First-principles data

- CdInPuCl6 (P-31c): r2SCAN+rVV10 shifted to the HSE06 gap n_o(589 nm) 1.84, n (E ∥ c, λ = 589 nm) 1.81
- CsTb2Ag3Te5 (Cmcm, No. 63): r2SCAN+rVV10 shifted to the HSE06 gap n (E ∥ a, λ = 589 nm) 3.56, refractive index at 589 nm for light polarized along b 3.45, n (E ∥ c, λ = 589 nm) 3.67
- Cs2LaGdO4 (P-3m1, No. 164): r2SCAN shifted to the HSE06 gap n_o(589 nm) 1.99, n (E ∥ c, λ = 589 nm) 1.94
- BiGa2IrO8 (Cmmm): r2SCAN shifted to the HSE06 gap n (E ∥ a, λ = 589 nm) 3.34, refractive index at 589 nm for light polarized along b 2.76, n (E ∥ c, λ = 589 nm) 2.99
- anti-Ruddlesden-Popper Sr4P2O: r2SCAN+rVV10 shifted to the HSE06 gap n_o(589 nm) 3.01, n (E ∥ c, λ = 589 nm) 2.71
- YbYCl6 (C2, No. 5): r2SCAN+rVV10 shifted to the HSE06 gap index of refraction at 589 nm for light polarized perpendicular to the ab-plane 1.69, n (E ∥ a, λ = 589 nm) 1.72, refractive index at 589 nm for light polarized along b 1.72
- RhGeTe (Pbca, No. 61): r2SCAN shifted to the HSE06 gap n (E ∥ a, λ = 589 nm) 4.62, refractive index at 589 nm for light polarized along b 4.91, n (E ∥ c, λ = 589 nm) 5.22
- Na2Li3FeO4 (Pnnm, No. 58): r2SCAN+U shifted to the HSE06 gap n (E ∥ a, λ = 589 nm) 1.75, refractive index at 589 nm for light polarized along b 1.73, n (E ∥ c, λ = 589 nm) 1.75
- Hg2SnSiP4 (I-4, No. 82): r2SCAN shifted to the HSE06 gap n_o(589 nm) 4.36, n (E ∥ c, λ = 589 nm) 4.39
- MgZnSeS (P3m1, No. 156): r2SCAN shifted to the HSE06 gap n_o(589 nm) 2.32, n (E ∥ c, λ = 589 nm) 2.27
- V2MoO8 (Cm): r2SCAN+rVV10 shifted to the HSE06 gap refractive index at 589 nm at 10° to the c axis 2.38, refractive index at 589 nm for light polarized along b 2.54, refractive index for 589 nm light polarised at an angle of 10° to the a-axis 2.63
- Pb3O(OH)2I2 (C2/m, No. 12): r2SCAN shifted to the HSE06 gap refractive index for 589 nm light polarised at an angle of 29° to the a-axis 2.16, refractive index at 589 nm for light polarized along b 2.29, refractive index at 589 nm at 13° to the c axis 2.47
- CuZnF4 (C2/c): r2SCAN shifted to the HSE06 gap refractive index at 589 nm for light polarized along b 1.50, index of refraction at 589 nm for light polarized perpendicular to the ab-plane 1.54, n (E ∥ a, λ = 589 nm) 1.56
- K4UO2(PO4)2 (P42/nmc): r2SCAN shifted to the HSE06 gap n_o(589 nm) 1.63, n (E ∥ c, λ = 589 nm) 1.67
- HfGeSe3 (Pnma, No. 62): r2SCAN+rVV10 shifted to the HSE06 gap n (E ∥ a, λ = 589 nm) 3.38, refractive index at 589 nm for light polarized along b 4.50, n (E ∥ c, λ = 589 nm) 3.21
- Pb4Zr3TiO12 (I4mm): r2SCAN shifted to the HSE06 gap n_o(589 nm) 2.43, n (E ∥ c, λ = 589 nm) 2.42
- Cs4Ac3BiS8 (R-3m, No. 166): r2SCAN+rVV10 shifted to the HSE06 gap n_o(589 nm) 2.38, n (E ∥ c, λ = 589 nm) 2.25
- CaTe2F10 (C2/c): r2SCAN+rVV10 shifted to the HSE06 gap n (E ∥ a, λ = 589 nm) 1.63, refractive index at 589 nm for light polarized along b 1.63, index of refraction at 589 nm for light polarized perpendicular to the ab-plane 1.69
- ilmenite-type CdGeO3: r2SCAN shifted to the HSE06 gap n_o(589 nm) 2.00, n (E ∥ c, λ = 589 nm) 2.02
- Sr2InGaTe5 (Cmc21): r2SCAN+rVV10 shifted to the HSE06 gap n (E ∥ a, λ = 589 nm) 3.54, refractive index at 589 nm for light polarized along b 3.24, n (E ∥ c, λ = 589 nm) 3.24
- Rb3BiSb2O6 (P-3m1, No. 164): r2SCAN shifted to the HSE06 gap+SOC n_o(589 nm) 2.38, n (E ∥ c, λ = 589 nm) 2.16
- Tl2PtBr2Cl4 (I4/mmm): r2SCAN+rVV10 shifted to the HSE06 gap n_o(589 nm) 2.33, n (E ∥ c, λ = 589 nm) 2.47
- PmCl3 (P63/mmc, No. 194): r2SCAN+rVV10 shifted to the HSE06 gap n_o(589 nm) 1.71, n (E ∥ c, λ = 589 nm) 1.86
- CaHAt2 (P-1): r2SCAN+rVV10 shifted to the HSE06 gap principal refractive index at 589 nm (axis nearly normal to the ab plane) 2.04, refractive index n at 39° from [010] (λ = 589 nm) 2.08, refractive index for 589 nm light polarised at an angle of 40° to the a-axis 2.09
- NaAg2Bi3S6 (C2/m, No. 12): r2SCAN shifted to the HSE06 gap refractive index for 589 nm light polarised at an angle of 35° to the a-axis 3.99, refractive index at 589 nm at 48° to the c axis 4.33, refractive index at 589 nm for light polarized along b 4.35
- GeSb4Se7 (P-3m1): r2SCAN+rVV10 shifted to the HSE06 gap n_o(589 nm) 6.12, n (E ∥ c, λ = 589 nm) 6.40
- Ti2Br3Cl3 (Pm): r2SCAN+U+rVV10 shifted to the HSE06 gap refractive index for 589 nm light polarised at an angle of 16° to the a-axis 1.99, refractive index at 589 nm at 45° to the c axis 2.08, refractive index at 589 nm for light polarized along b 2.26
- RaNiIO6 (P312, No. 149): r2SCAN shifted to the HSE06 gap n_o(589 nm) 2.23, n (E ∥ c, λ = 589 nm) 1.94
- RbPaPuO6 (Imma, No. 74): r2SCAN shifted to the HSE06 gap n (E ∥ a, λ = 589 nm) 2.23, refractive index at 589 nm for light polarized along b 2.07, n (E ∥ c, λ = 589 nm) 2.13
- Tl2IBr (P4/mmm): r2SCAN shifted to the HSE06 gap+SOC n_o(589 nm) 2.64, n (E ∥ c, λ = 589 nm) 2.62; vs measured: Tl2IBr (phase not stated): refractive index = 2.567 (at 589 nm)
- CoCr(PO4)2 (P21/m, No. 11): r2SCAN+U shifted to the HSE06 gap refractive index at 589 nm for light polarized along b 1.95, refractive index for 589 nm light polarised at an angle of 33° to the a-axis 2.06, refractive index at 589 nm at 35° to the c axis 2.41
- LaBiV2O8 (I-4m2, No. 119): r2SCAN shifted to the HSE06 gap n_o(589 nm) 2.13, n (E ∥ c, λ = 589 nm) 2.35